Calculated properties

G0W0@r²SCAN + r²SCAN relaxation energies predicts that Sb on Hf's site in HfZrO4 in P21 (an ordered alloy) (remark: the host's gap may be too narrow; not converged with the cell's size; not checked against measurements) has a (+1/-1) transition level above the valence band of 3.24 eV. r2SCAN meta-GGA predicts that an O atom (bonded to 2 In and 1 Ga; 2.52 Å from the defect) at an O vacancy (charge 0; the missing O was bonded to 1 In and 2 Zn; nearest metals In at 1.7 Å, Zn at 1.7 Å, Zn at 2.9 Å, Ga at 3.1 Å and Ga at 3.3 Å) in amorphous InGaZnO4 of low density (5.24 g/cm³) (remark: such values missed their lab check; a learned potential made the glass) has a C_Q (e²qQ/h) of ¹⁷O of 4.58 MHz and an asymmetry ηQ of the quadrupole coupling tensor of 0.67. HSE06-D3(BJ)//r²SCAN+rVV10 with a ωB97M-V cluster correction gives the etch step (*Si)2(*SiCl)Si• + ClF3(g) → (*Si)2(*SiCl)SiF + ClF2(g) (the dangling bond taking F from ClF3) on Si(100)-(2×1), with one Cl on each dimer atom (1.18 nm² cell) (remark: not checked against measurements; other bonds change too) an energy of reaction from infinitely separated reactants to surface-bound products prior to desorption of -6.59 eV. r2SCAN meta-GGA predicts that a Zn atom (with a share of the trapped electrons; neighbours O at 2.01, 2.14 and 2.16 Å; nearest metal In at 2.66 Å; 2.72 Å from the defect) at interstitial H (charge -1; as a hydroxyl; nearest metals Zn at 2.5 Å, In at 2.6 Å, Ga at 2.6 Å, Zn at 2.6 Å and Zn at 2.7 Å) in In-Ga-Zn oxide (amorphous, 2:1:2 metal atomic ratio) (remark: such values missed their lab check; a learned potential made the glass; it may ionize in a larger cell; metals trap two of the electrons, and in HSE06 such forms are almost never as stable as charge +1) has a ⁶⁷Zn C_Q of -11.4 MHz and an asymmetry ηQ of the quadrupole coupling tensor of 0.56. DD-PBE0 + transition-state theory with r²SCAN prefactors predicts that oxygen vacancy in amorphous indium–gallium oxide (In:Ga atomic ratio 1:1) (site-averaged value) (remark: a learned potential made the glass; not checked against measurements) has a log₁₀ Γv (Γv in s⁻¹), minimum-barrier vacancy hop, charge +2, T = 100 °C of 2.9, a log₁₀ Γv (Γv in s⁻¹), minimum-barrier vacancy hop, charge +2, T = 250 °C of 5.9 and a log₁₀ Γv (Γv in s⁻¹), minimum-barrier vacancy hop, charge +2, T = 400 °C of 7.5. scalar-relativistic ωB97M-V gives an isolated pair of neutral V and Cd atoms (lowest electronic state found, relative to the separate atoms) (remark: not checked against measurements) an energy relative to the separated atoms at R = 2 Å of 2.977 eV, an energy relative to the separated atoms at R = 2.2 Å of 1.164 eV, an energy relative to the separated atoms at R = 2.4 Å of 0.324 eV and an energy relative to the separated atoms at R = 2.6 Å of -0.026 eV. r2SCAN meta-GGA gives an H atom (neighbours Ga at 1.54 Å (which has 3 O), Ga at 1.93 Å (4 O); nearest O at 2.38 and 2.50 Å) at an O vacancy holding one H (charge 0; as H on metal; the missing O was bonded to 3 Ga; nearest metals Ga at 1.4 Å, Ga at 1.8 Å, Ga at 2.6 Å, Ga at 3.4 Å and Ga at 3.5 Å) in glassy Ga2O3 (remark: a learned potential made the glass; this form is never the stable one in HSE06) a s-channel spin population in the atom's projector augmented-wave sphere of 0.001 electrons. rev-vdW-DF2 predicts that CH3N* dissociation to CH3* + N* on the NiAl(110) surface exposing both Al and Ni (remark: this method missed its lab check) has a barrier height from the adsorbed reactant to the transition state of 1.94 eV.